DFT results

Re diffusion along the Σ = 5 symmetrical [001] tilt boundary on the (310) plane in body-centred cubic Mo by DFT (PBEsol) (remark: the same calculation in r2SCAN missed its lab check) → segregation energy relative to the most stable site in bulk Mo (negative = favourable) -0.16 eV